{"formula": "CuPN2", "sg": "I-42d", "case": "Nb substituting for Cu, substituted fraction x = 1/10", "xc": "DFT (r2SCAN)", "lattice constant a [Å]": 4.510, "lattice constant c [Å]": 7.684, "mean distance from the doped site to its 4 nearest neighbours [Å]": 2.213, "change in volume per atom [%]": 2.116}
{"formula": "CaFePN", "sg": "P4/nmm", "case": "Zr substituting for Ca, substituted fraction x = 1/8", "xc": "DFT (r2SCAN)", "lattice constant a [Å]": 3.645, "lattice constant c [Å]": 7.893, "mean distance from the doped site to its 5 nearest neighbours [Å]": 2.309, "change in volume per atom [%]": -1.552}
{"formula": "La2NBi", "case": "(100)-oriented slab, ~7 Å thick", "xc": "DFT-PBEsol", "lattice constant a [Å]": 4.771, "lattice constant b [Å]": 9.414, "mean distance to the nearest neighbour [Å]": 2.566, "height between the outermost atoms [Å]": 4.849}
{"formula": "K2NbCl2Br4", "sg": "C2/m", "xc": "DFT (r2SCAN)", "lattice constant a [Å]": 12.27, "lattice constant b [Å]": 7.434, "lattice constant c [Å]": 7.545, "density [g/cm³]": 3.425, "mean distance to the nearest neighbour [Å]": 2.666, "β of the conventional cell [°]": 127.7}